According to r2SCAN, P1 Pd2 Sn1 Sr1 (space group P4/nmm, no. 129) has an ε″ (interband, 0.5 eV) of 37, an ε″ (interband, 0.75 eV) of 28, an ε″ (interband, 1 eV) of 25, an ε″ (interband, 1.25 eV) of 21, an ε″ (interband, 1.5 eV) of 16 and an ε″ (interband, 2 eV) of 9.7.
According to r2SCAN, LaPt4Au (space group F-43m) has an ε″ (interband, 3 eV) of 18 and an ε″ (interband, 5 eV) of 8.9.
At the r2SCAN level, Hf3 Ni2 Sc1 (space group Pmc21, no. 26) shows an ε″ (interband, 3 eV) of 16 and an ε″ (interband, 5 eV) of 9.2.
According to r2SCAN, B1 Ca1 Ni4 (space group P6/mmm, no. 191) has an ε″ (interband, 0.5 eV) of 77, an ε″ (interband, 0.75 eV) of 48, an ε″ (interband, 1 eV) of 42, an ε″ (interband, 1.25 eV) of 29, an ε″ (interband, 1.5 eV) of 26 and an ε″ (interband, 2 eV) of 18.
According to r2SCAN, B1 Ta1 Ti1 (space group Cmcm, no. 63) has an ε″ (interband, 3 eV) of 16 and an ε″ (interband, 5 eV) of 12.
At the r2SCAN level, Pd5SnP (space group P4/mmm) shows an ε″ (interband, 0.5 eV) of 31, an ε″ (interband, 0.75 eV) of 30, an ε″ (interband, 1 eV) of 46, an ε″ (interband, 1.25 eV) of 25, an ε″ (interband, 1.5 eV) of 24 and an ε″ (interband, 2 eV) of 25.
At the r2SCAN level, Mg3 Ni1 (space group Pnma, no. 62) shows an ε″ (interband, 3 eV) of 8.3 and an ε″ (interband, 5 eV) of 2.0.
According to r2SCAN, PtCrO4 (space group I41md) has an ε″ (interband, 3 eV) of 4.2 and an ε″ (interband, 5 eV) of 8.3.
At the r2SCAN level, Al1 Y2 Zn16 (space group R3m, no. 160) shows an ε″ (interband, 3 eV) of 22 and an ε″ (interband, 5 eV) of 5.1.
At the r2SCAN level, Ca1 Ni1 Zn1 (space group P63/mmc, no. 194) shows an ε″ (interband, 0.5 eV) of 33, an ε″ (interband, 0.75 eV) of 9.9, an ε″ (interband, 1 eV) of 13, an ε″ (interband, 1.25 eV) of 23, an ε″ (interband, 1.5 eV) of 21 and an ε″ (interband, 2 eV) of 15.
At the r2SCAN level, Ca1 Ga6 Mg6 (space group Immm, no. 71) shows an ε″ (interband, 0.5 eV) of 175, an ε″ (interband, 0.75 eV) of 97, an ε″ (interband, 1 eV) of 50, an ε″ (interband, 1.25 eV) of 36, an ε″ (interband, 1.5 eV) of 26 and an ε″ (interband, 2 eV) of 17.
According to r2SCAN, Sr2AuZn (space group P21/m) has an ε″ (interband, 3 eV) of 3.9 and an ε″ (interband, 5 eV) of 4.0.